{"compound": "non-crystalline In–Ga–Zn oxide with [In]:[Ga]:[Zn] = 1:1:2", "system": "O atom (bonded to 2 Ga and 1 Zn; 2.63 Å from the defect) at interstitial H (charge +1; as a hydroxyl; nearest metals Zn at 2.3 Å, In at 2.6 Å, In at 2.8 Å, Ga at 2.8 Å and Zn at 3.3 Å)", "method": "r2SCAN", "remark": "such values missed their lab check; a learned potential made the glass", "C_Q (e²qQ/h) of ¹⁷O [MHz]": 4.85, "electric-field-gradient (EFG) asymmetry η": 0.55}
{"compound": "gas-phase reaction HfCl4 + SiH(NH2)3 → HfHCl3 + SiCl(NH2)3", "system": "second reactant: a molecular model of a hydride on nitride; surface modeled: silicon nitride", "method": "PBE0-D3(BJ)//ωB97X-D3(BJ)", "remark": "not checked against measurements; the saddle lies below the separated products; another of the model's groups binds in the highest saddle, which may lie too low; a lower saddle may exist", "ΔH‡(298 K) relative to separated reactants on the singlet surface [kJ mol⁻¹]": -6.3}
{"compound": "4H-SiC", "space_group": "P63mc", "system": "Au on C's site, 4H polytype, hexagonal (h) C site, charge +1, no free-carrier scattering, 1e20 defects/cm³", "method": "r²SCAN + T-matrix and Boltzmann transport", "remark": "this method missed its lab check on dopants that give free carriers; the defect's scattering is probably a little low", "average phonon-defect scattering rate at 2 THz [ns⁻¹]": 25, "average phonon-defect scattering rate at 3 THz [ns⁻¹]": 280, "average phonon-defect scattering rate at 4 THz [ns⁻¹]": 100, "average phonon-defect scattering rate at 6 THz [ns⁻¹]": 270, "average phonon-defect scattering rate at 8 THz [ns⁻¹]": 180, "average phonon-defect scattering rate at 12 THz [ns⁻¹]": 160}
{"compound": "H-terminated Si(100)-(2×1) (one H per dimer atom) after addition of 3.4 HCl per nm²", "system": "recoil ejection of Cl from the surface, kick along the outward normal to the Cl atom, which has 1 Cl-Si bond to the surface and is outermost, 1.18 nm² cell at 0 K", "method": "r²SCAN molecular dynamics", "remark": "this method missed its lab check on differences between elements' cohesive energies; from the kinematics of one elastic head-on hit from behind, so not a sputtering threshold", "binary-collision lower limit on the He ion energy needed for the threshold recoil [eV]": 12.7, "binary-collision lower limit on the Ne ion energy needed for the threshold recoil [eV]": 5.02, "binary-collision lower limit on the Ar ion energy needed for the threshold recoil [eV]": 4.66, "binary-collision lower limit on the Kr ion energy needed for the threshold recoil [eV]": 5.56, "binary-collision lower limit on the Xe ion energy needed for the threshold recoil [eV]": 6.94, "threshold incident electron energy E_th for knock-on ejection [keV]": 70.2}
{"compound": "isolated neutral C–Bi diatomic system", "system": "lowest electronic state found, relative to the separate atoms", "method": "scalar-relativistic r²SCAN", "remark": "not checked against measurements; lacks spin-orbit coupling, which matters here", "energy relative to the separated atoms at R = 0.8 Å [eV]": 170.1, "energy relative to the separated atoms at R = 0.9 Å [eV]": 106.6, "energy relative to the separated atoms at R = 1 Å [eV]": 67.53, "energy relative to the separated atoms at R = 1.1 Å [eV]": 42.46, "energy relative to the separated atoms at R = 1.2 Å [eV]": 25.91, "energy relative to the separated atoms at R = 1.3 Å [eV]": 14.91}
{"compound": "β-Si₃N₄", "system": "Os on the Si site, net spin 1 μB at charge -1 and 0 μB at charge -2, in a metastable form at charge -1", "method": "r2SCAN", "remark": "one charge is never the lowest (negative U); the spin is unsure; such values missed their lab check", "free-to-bound emission linewidth at 0 K (electron capture in charge state -1) [eV]": 0.49, "emission FWHM at 0 K for hole capture in charge state -2 [eV]": 0.45}
{"compound": "amorphous sp²-bonded BN", "system": "one N2 molecule", "method": "transition-state theory on PBE0-D3(BJ) on r²SCAN+rVV10 geometries", "remark": "not checked against measurements; the glass is a bond-switching model; for the intact gas, which may also react with the glass; may be too low, as a cell with no path isn't counted; uncertain by an order of magnitude or more; a real film may be far more permeable", "median log10 gas permeability over 3 cells (mol·m⁻¹·s⁻¹·Pa⁻¹, dilute limit, 25 °C)": -44.6, "median log10 gas permeability over 3 cells (mol·m⁻¹·s⁻¹·Pa⁻¹, dilute limit, 200 °C)": -33.9, "median log10 gas permeability over 3 cells (mol·m⁻¹·s⁻¹·Pa⁻¹, dilute limit, 400 °C)": -28.4}
{"compound": "As-site-doped GaAs (F-43m) with 6.9×10²⁰ N atoms per cm³ (3.12% of that sublattice)", "system": "periodic array of neutral dopants, at the undoped r2SCAN lattice, no spin-orbit coupling", "method": "HSE06 on r²SCAN geometries", "remark": "this method missed its lab check", "computed change in E_g with doping (host-like valence edge to host-like conduction edge) [eV]": -0.535}
{"compound": "one Sn atom on free-standing monolayer 1T-ZrS2 with two S vacancies, one in each face and as close as they can be", "system": "where it lands", "method": "r²SCAN+rVV10", "remark": "this method missed its lab check", "vertical distance from the sheet midplane [angstrom]": 2.62}
{"compound": "a-InGaZnO₄ functionalized with OH at 6.9 groups/nm²", "system": "surface O atom (bonded to H and Ga, and to Si of the adsorbate; 1.4 Å below the adsorbate-free surface's top heavy atom) beside intact adsorbed SiH3(NMe2), coverage 0.86 per nm²", "method": "r²SCAN+rVV10", "remark": "one small patch, and a learned potential made the glass; the surface is metastable, as it has a lower form; partly dissociated, with a bond stretched by over 18%", "length of the O–H bond [angstrom]": 0.97, "length of the O–Ga bond [angstrom]": 2.11, "substrate–adsorbate bond distance d(O–Si) [angstrom]": 1.72}
{"compound": "bare Cu(111)", "system": "C atom (in C6H15InN; bonded to 2 H, C and In) of reacted (3-dimethylaminopropyl)dimethylindium (split into C6H15InN (on Cu) and CH3 (on Cu)), coverage 1.14 per nm²", "method": "PBEsol ΔSCF on r²SCAN+rVV10 geometries", "remark": "its lab check passed, but had no case like this; other products may be lower", "E_B(C 1s) (E_F = 0, calibrated to one experimental line) [eV]": 283.73}
{"compound": "NH₂ on (CH₃)₃CN-precovered Mo(110) (1.7 (CH₃)₃CN/nm²)", "system": "1.75 nm² cell", "method": "RPBE//rev-vdW-DF2", "remark": "the same calculation in rev-vdW-DF2 missed its lab check on clean surfaces", "energy of formation from NH₃(g) and H₂(g) [eV]": -0.74}
{"compound": "bare Ir(111)", "system": "O atom (in CO; bonded to C; one of 2 alike) of reacted W(CO)6 (split into C4O4W (on Ir) and 2 × CO (on Ir)), coverage 0.98 per nm²", "method": "RPBE ΔSCF on r²SCAN+rVV10 geometries", "remark": "its lab check passed, but had no case like this; other products may be lower", "E_B(O 1s) (E_F = 0, calibrated to one experimental line) [eV]": 532.02}
{"compound": "CuAu-I ordered In₀.₅Ga₀.₅As", "space_group": "P4̄m2", "system": "Mg interstitial, an ordered alloy, in the lowest form on its migration path", "method": "r2SCAN", "remark": "a rival form or path lies close; not checked against measurements", "P_min (q = +2, E_F at VBM), lowest principal value of the elastic dipole tensor P_ij (P > 0 for expansion) [eV]": 6.4, "second-largest principal value of the elastic dipole tensor P_ij at q = +2 with the Fermi level at the valence band edge (positive sign for expansion) [eV]": 10.7, "largest principal value of the elastic dipole tensor in charge state +2 with the Fermi level at the VBM (positive for lattice expansion) [eV]": 10.7}
{"compound": "gaseous SiCl2(OMe)", "system": "name: dichloro(methoxo)silicon", "method": "B2GP-PLYP-D3(BJ)//ωB97X-D3(BJ)", "remark": "not checked against measurements", "ionisation energy (vertical) [eV]": 8.59, "adiabatic ionization potential [eV]": 7.20, "vertical EA [eV]": 1.33, "adiabatic EA [eV]": 2.48, "vertical detachment energy of the anion [eV]": 3.42}
{"compound": "decomposition of adsorbed Ru(C₂H₅)(CO)₂ to adsorbed Ru(C₂H₅)(CO) and adsorbed CO on the Ru(101̄5) surface", "method": "optB88-vdW//rev-vdW-DF2", "remark": "the same calculation in rev-vdW-DF2 missed its lab check", "forward barrier E_a,fwd, referenced to the adsorbed reactant [eV]": 0.02}